Computed values

Compound  Symmetry  Case  Functional  Result
InGaAl2P4(11-20) slab  P3m1  5.9 Å slab  DFT (PBEsol)  mean NN distance 2.356 Å; separation of the film's two opposite outermost atomic planes 4.603 Å; minimum atomic pair distance r_min 2.296 Å
ScAlN2(11-20) slab  R-3m  7.6 Å slab  DFT (PBEsol)  mean NN distance 2.011 Å; separation of the film's two opposite outermost atomic planes 6.133 Å; minimum atomic pair distance r_min 1.939 Å
Co2NiSi6(100) slab  I4/mmm  3.8 Å slab  r2SCAN meta-GGA  mean NN distance 2.270 Å; separation of the film's two opposite outermost atomic planes 2.044 Å; minimum atomic pair distance r_min 2.252 Å
Hf3As2S3(10-10) slab  P-62m  18.6 Å slab  DFT (PBE)  mean NN distance 2.527 Å; separation of the film's two opposite outermost atomic planes 16.95 Å; minimum atomic pair distance r_min 2.304 Å
wulfenite (PbMoO4)  I4_1/a  (001) surface plane, 12.0 Å slab  r2SCAN meta-GGA  mean NN distance 1.893 Å; separation of the film's two opposite outermost atomic planes 10.78 Å; minimum atomic pair distance r_min 1.731 Å
TiMo3CN(100) slab  Imm2  4.3 Å slab  DFT (PBE)  mean NN distance 2.102 Å; separation of the film's two opposite outermost atomic planes 2.690 Å; minimum atomic pair distance r_min 2.065 Å
Fe2Ni  Cmme  (110) surface, 4.6 Å film  DFT (PBEsol)  mean NN distance 2.357 Å; minimum atomic pair distance r_min 2.345 Å
VWN2(100) slab  Imm2  9.8 Å slab  r2SCAN meta-GGA  mean NN distance 2.060 Å; separation of the film's two opposite outermost atomic planes 8.236 Å; minimum atomic pair distance r_min 1.966 Å
Tl2CO(11-20) slab  P3m1  3.8 Å slab  DFT (PBE)  mean NN distance 2.207 Å; separation of the film's two opposite outermost atomic planes 2.780 Å; minimum atomic pair distance r_min 2.198 Å
CsSrBr3(100) slab  Pnma  8.4 Å slab  DFT (PBEsol)  mean NN distance 3.039 Å; separation of the film's two opposite outermost atomic planes 7.128 Å; minimum atomic pair distance r_min 2.877 Å
Hf2S2SeTe  Pm  sheet, 1L nanosheet  PBE+D3(BJ)  mean NN distance 2.618 Å; thickness between the outermost atoms 3.299 Å; lattice constant a 3.710 Å; unit-cell parameter b 6.435 Å
purple gold (AuAl2)  -  (111) surface plane, 10.4 Å slab  r2SCAN meta-GGA  mean NN distance 2.566 Å; separation of the film's two opposite outermost atomic planes 8.177 Å; minimum atomic pair distance r_min 2.541 Å
Hf3S5Se  R3  sheet, 3 layers  r²SCAN+D3(BJ)  mean NN distance 2.548 Å; thickness between the outermost atoms 14.99 Å; mean layer spacing 5.977 Å
BeZnO2(110) slab  I-42d  4.6 Å slab  DFT (PBE)  mean NN distance 1.652 Å; separation of the film's two opposite outermost atomic planes 3.366 Å; minimum atomic pair distance r_min 1.540 Å
hexagonal Na3Bi(0001) slab  P6_3/mmc  14.4 Å slab  r2SCAN meta-GGA  mean NN distance 3.148 Å; separation of the film's two opposite outermost atomic planes 12.59 Å; minimum atomic pair distance r_min 3.119 Å
MgIn2N2(11-20) slab  R-3m  6.7 Å slab  DFT (PBE)  mean NN distance 2.148 Å; separation of the film's two opposite outermost atomic planes 5.297 Å; minimum atomic pair distance r_min 2.105 Å